{"compound": "rhombohedral Ta4GaTeSe3S4", "space_group": "R3m, No. 160", "method": "HSE06", "remark": "doubtful: the cell and its end members may not have kept one structure", "energy of mixing from Ta4GaTe4S4 and Ta4GaSe4S4 in the F-43m structure [meV/atom]": -0.888}